Q: What does HSE06 on r2SCAN geometries give for an O atom (bonded to 1 In and 2 Ga at 1.83 to 2.16 Å) in a-InGaZnO4 at a low density of 4.75 g/cm³ (defect-free, quenched sample 3) (remark: such values missed their lab check; a learned potential made the glass)?
A: The oxygen-17 quadrupolar coupling C_Q is 6.16 MHz.